Q: What does PBEsol give for MgCdZn2O4 (space group I-4m2)?
A: The bulk modulus B is 165 GPa.

Q: What does PET-OMat-S (machine-learned potential) give for MgIr₂Zn₆ (space group No. 166)?
A: The bulk modulus B is 128 GPa.

Q: What does PET-OMAD-S (machine-learned potential) give for ScHfPt₄Si₂ (space group No. 38)?
A: The bulk modulus B is 195 GPa.

Q: What does PET-MAD-S 1.6 (machine-learned potential) give for Mg3Zn2Sn (space group P4/mmm)?
A: The bulk modulus B is 48 GPa.

Q: What does PBEsol give for WRu₂Ni₂ (space group No. 42)?
A: The bulk modulus B is 286 GPa.

Task: estimate the PBEsol result for Cs₂ZnSbH (space group No. 11).
Answer: bulk modulus B 15 GPa

Q: What does r2SCAN give for Rh2Ir5Pt (space group C222)?
A: The bulk modulus B is 342 GPa.

Q: What does MACE-MPA-0 (machine-learned potential) give for FeTaNbO₆ (space group No. 8)?
A: The bulk modulus B is 105 GPa.